MACE-MPA-0 (machine-learned potential) gives BaSrZrRuO₆ in Pmmm, orthorhombic an arithmetic mean of the Voigt and Reuss shear moduli of 67.56 GPa, an E_Hill of 177.4 GPa and a highest phonon frequency at q = 0 for the cell used in the calculation of 713.7 cm-1.
MEAM (force field) predicts that PdNi₄ in R3̄m, rhombohedral has an arithmetic mean of the Voigt and Reuss shear moduli of 78.52 GPa, an E_Hill of 206.7 GPa, an elastic tensor component C11 of 320.6 GPa, an elastic tensor component C12 of 137.6 GPa, an elastic tensor component C13 of 111.8 GPa and an elastic tensor component C33 of 323.0 GPa.
EAM (force field) predicts that CoNiCu₂ in Cm, monoclinic has an arithmetic mean of the Voigt and Reuss shear moduli of 67.52 GPa, an E_Hill of 174.6 GPa and a Poisson's ratio (Voigt–Reuss–Hill average) of 0.293.
SevenNet-0 (machine-learned potential) predicts that Mn4Si3Ge in R3 has an arithmetic mean of the Voigt and Reuss shear moduli of 58.81 GPa, an E_Hill of 156.0 GPa, an elastic tensor component C11 of 238.8 GPa, an elastic tensor component C12 of 120.3 GPa, an elastic tensor component C13 of 106.6 GPa and an elastic tensor component C33 of 210.1 GPa.
GGA-PBEsol gives Cd5Hg2ZnSe8 in Cm an arithmetic mean of the Voigt and Reuss shear moduli of 15.41 GPa, an E_Hill of 42.11 GPa and a Poisson's ratio (Voigt–Reuss–Hill average) of 0.367.
GGA-PBEsol predicts that Mg₂TiSnO₆ in R3, rhombohedral has an arithmetic mean of the Voigt and Reuss shear moduli of 80.08 GPa, an E_Hill of 205.9 GPa, a highest phonon frequency at q = 0 for the cell used in the calculation of 670.0 cm-1, an energy of mixing ΔE_mix (reference states: MgSnO₃ and MgTiO₃, both in space group R3̄) of 28.59 meV atom⁻¹, a Poisson's ratio (Voigt–Reuss–Hill average) of 0.285 and a polycrystalline longitudinal sound velocity of 7.459 km s⁻¹.
MACE-MPA-0 (machine-learned potential) predicts that SiGe₅N₈ in R3̄m, rhombohedral has an arithmetic mean of the Voigt and Reuss shear moduli of 160.3 GPa, an E_Hill of 381.8 GPa, a highest phonon frequency at q = 0 for the cell used in the calculation of 804.0 cm-1, an energy of mixing ΔE_mix (reference states: Si₃N₄ and Ge₃N₄, both in space group Fd3̄m) of -0.426 meV atom⁻¹, a Poisson's ratio (Voigt–Reuss–Hill average) of 0.191 and an estimated Vickers hardness (empirical correlation) of 24.20 GPa.
MACE-MPA-0 (machine-learned potential) predicts that YSc₂In₂N₅ in I4mm, tetragonal has an arithmetic mean of the Voigt and Reuss shear moduli of 103.3 GPa, an E_Hill of 254.7 GPa, an elastic tensor component C11 of 346.4 GPa, an elastic tensor component C12 of 71.60 GPa, an elastic tensor component C13 of 100.4 GPa and an elastic tensor component C33 of 215.0 GPa.
PET-OMat-S (machine-learned potential) predicts that MgSnAs₂ in R3m, rhombohedral has an arithmetic mean of the Voigt and Reuss shear moduli of 17.60 GPa, an E_Hill of 46.33 GPa, an elastic tensor component C11 of 73.22 GPa, an elastic tensor component C12 of 37.32 GPa, an elastic tensor component C13 of 22.65 GPa and an elastic tensor component C33 of 69.01 GPa.
PET-OMAD-S (machine-learned potential) predicts that InB₃N₄ in P4̄3m, cubic has an arithmetic mean of the Voigt and Reuss shear moduli of 155.9 GPa, an E_Hill of 392.2 GPa, a highest phonon frequency at q = 0 for the cell used in the calculation of 991.7 cm-1 and an energy of mixing ΔE_mix (reference states: BN and InN, both in space group F4̄3m) of 700.6 meV atom⁻¹.
GGA-PBE gives Sn₃Si in P4̄m2, tetragonal an arithmetic mean of the Voigt and Reuss shear moduli of 26.08 GPa, an E_Hill of 65.25 GPa, a mixing enthalpy (reference states: Si and Sn, both in space group Fd3̄m) of 111.4 meV atom⁻¹, a Poisson's ratio (Voigt–Reuss–Hill average) of 0.251, a polycrystalline longitudinal sound velocity of 3.975 km s⁻¹ and a polycrystalline transverse sound velocity of 2.292 km s⁻¹.
PET-OMat-S (machine-learned potential) gives ZrTaIr₂Si₂ in Pmn2₁, orthorhombic an arithmetic mean of the Voigt and Reuss shear moduli of 98.79 GPa, an E_Hill of 258.3 GPa, a Poisson's ratio (Voigt–Reuss–Hill average) of 0.307, a polycrystalline longitudinal sound velocity of 5.290 km s⁻¹, a polycrystalline transverse sound velocity of 2.790 km s⁻¹ and a Debye characteristic temperature from elastic data of 372.1 K.
MACE-MPA-0+D3(BJ) (machine-learned potential) gives CdTl₄As₄Se in R3m, rhombohedral an arithmetic mean of the Voigt and Reuss shear moduli of 9.09 GPa, an E_Hill of 25.70 GPa, an elastic tensor component C11 of 65.19 GPa, an elastic tensor component C12 of 44.15 GPa, an elastic tensor component C13 of 39.77 GPa and an elastic tensor component C33 of 65.97 GPa.
DFT-LDA gives GeSiO₄ in C222₁, orthorhombic an arithmetic mean of the Voigt and Reuss shear moduli of 29.60 GPa and an E_Hill of 60.80 GPa.
r²SCAN predicts that TaNbN₂ in Pc, monoclinic has an arithmetic mean of the Voigt and Reuss shear moduli of 257.4 GPa, an E_Hill of 618.3 GPa, a highest phonon frequency at q = 0 for the cell used in the calculation of 599.0 cm-1, an energy of mixing ΔE_mix (reference states: NbN and TaN, both in space group I41md) of -2.454 meV atom⁻¹, a Poisson's ratio (Voigt–Reuss–Hill average) of 0.201 and a polycrystalline longitudinal sound velocity of 7.708 km s⁻¹.
PET-OMat-S (machine-learned potential) predicts that ZrMoN2 in P-6m2 has an arithmetic mean of the Voigt and Reuss shear moduli of 115.9 GPa, an E_Hill of 303.4 GPa, an elastic tensor component C11 of 409.4 GPa, an elastic tensor component C12 of 179.8 GPa, an elastic tensor component C13 of 193.6 GPa and an elastic tensor component C33 of 430.0 GPa.